Computed values

tetragonal barium calcium titanium nitride (BaCaTi₂N₄) (space group P4/nmm) by r2SCAN => E_f -1.56 eV per atom
orthorhombic titanium tin boride (Ti₃SnB₄) (space group Pmmm) by r2SCAN => E_f -0.74 eV per atom
Li3Tm2Ir (space group P4/mmm) by PBE => E_f -0.31 eV per atom
TiFe2Co4Al (space group P4/mmm) by r2SCAN => E_f -0.35 eV per atom
tetragonal barium neodymium ruthenium oxide (BaNdRu₂O₆) (space group P4/mmm) by PBE => E_f -1.84 eV per atom
monoclinic lanthanum nickel rhodium oxide (La₂NiRhO₆) (space group C2/m) by r²SCAN+U => E_f -2.50 eV per atom
hexagonal barium bismuth tantalum oxide (BaBiTaO₆) (space group P6̄c2) by r2SCAN => E_f -2.34 eV per atom
cubic TmRuGa₃ intermetallic (space group Pm3̄m) by r2SCAN => E_f -0.63 eV per atom